Simulation summary

ωB97M-V/SMD//B3LYP-D4 with 12 explicit outer waters and a learned potential's vibrations run on aqueous conversion of [Ga(CH2N5)(CH3N5)(OH)2(H2O)] (trigonal bipyramidal, singlet, ligand bound by 2 ring N, protonated at ring N) to [Ga(CH2N5)(CH3N5)(OH)2] (tetrahedral, singlet, ligand bound by 2 ring N, protonated at ring N), balanced by liquid water; ligand, in any protonation state: 5-aminotetrazolate (remark: not checked against measurements; unsure by about 10 kJ/mol) finished: standard Gibbs energy change (ΔG°, 25 °C) = 23.0 kJ mol⁻¹
PBE0-D3(BJ)/SMD//B3LYP-D4 with no outer waters run on aqueous conversion of [Cu(NH2OH)3]⁺ (trigonal planar, singlet, ligand bound by 3 amine N, protonated at O on N ×3) to [Cu(NH2OH)3]⁺ (T-shaped, singlet, ligand bound by 1 O on N and 2 amine N, protonated at O on N ×2 and amine N), ligand, in any protonation state: hydroxylamine (remark: not checked against measurements) finished: standard Gibbs energy change (ΔG°, 25 °C) = 0.2 kJ mol⁻¹
ωB97M-V/SMD//B3LYP-D4 with no outer waters run on aqueous conversion of [Sn(C2HO4)(H2O)3]⁺ (roughly square pyramidal, singlet, ligand bound by 2 carboxyl O, protonated at carboxyl O) to [Sn(C2HO4)(H2O)2]⁺ (seesaw, singlet, ligand bound by 2 carboxyl O, protonated at carboxyl O), balanced by liquid water; ligand, in any protonation state: oxalate (remark: not checked against measurements) finished: standard Gibbs energy change (ΔG°, 25 °C) = -4.1 kJ mol⁻¹
r2SCAN-D4/SMD//B3LYP-D4 with no outer waters run on aqueous conversion of [Mn(SO4)(OH)(H2O)4]⁻ (distorted octahedral, sextet, ligand bound by 1 sulfuryl O) to [Mn(SO4)(OH)(H2O)3]⁻ (trigonal bipyramidal, sextet, ligand bound by 1 sulfuryl O), balanced by liquid water; ligand, in any protonation state: sulfate (remark: not checked against measurements) finished: standard Gibbs energy change (ΔG°, 25 °C) = -5.3 kJ mol⁻¹
LC-ωPBE-D3(BJ)/SMD//B3LYP-D4 with no outer waters run on the aqueous conversion of [La(C2H3O2)2(H2O)5]⁺ (distorted capped square antiprismatic, singlet, ligand bound by 4 carboxyl O) to [La(C2H3O2)2(H2O)6]⁺ (capped square antiprismatic, singlet, ligand bound by 3 carboxyl O), balanced by liquid water; ligand, in any protonation state: acetate (remark: not checked against measurements) finished: standard Gibbs energy change (ΔG°, 25 °C) = 10.8 kJ mol⁻¹
LC-ωPBE-D3(BJ)/SMD//B3LYP-D4 with no outer waters run on the aqueous conversion of [Y(C2H3O2)(OH)(H2O)5]⁺ (distorted dodecahedral, singlet, ligand bound by 2 carboxyl O) to [Y(C2H3O2)(OH)(H2O)4]⁺ (pentagonal bipyramidal, singlet, ligand bound by 2 carboxyl O), balanced by liquid water; ligand, in any protonation state: acetate (remark: not checked against measurements) finished: standard Gibbs energy change (ΔG°, 25 °C) = -10.6 kJ mol⁻¹
LC-ωPBE-D3(BJ)/SMD//B3LYP-D4 with no outer waters run on aqueous conversion of [Co(C2O4)2(H2O)2]⁻ (octahedral, singlet, ligand bound by 4 carboxyl O) to [Co(C2O4)2(H2O)2]⁻ (octahedral, quintet, ligand bound by 4 carboxyl O), ligand, in any protonation state: oxalate (remark: not checked against measurements) finished: standard Gibbs energy change (ΔG°, 25 °C) = 62.1 kJ mol⁻¹
ωB97M-V/SMD//B3LYP-D4 with 12 explicit outer waters and a learned potential's vibrations run on aqueous conversion of [Pb(HPO4)(H2O)5] (pentagonal pyramidal, singlet, ligand bound by 1 phosphoryl O, protonated at phosphoryl O) to [Pb(HPO4)(H2O)3] (seesaw, singlet, ligand bound by 1 phosphoryl O, protonated at phosphoryl O), balanced by liquid water; ligand, in any protonation state: phosphate (remark: not checked against measurements; unsure by about 10 kJ/mol) finished: standard Gibbs energy change (ΔG°, 25 °C) = 8.0 kJ mol⁻¹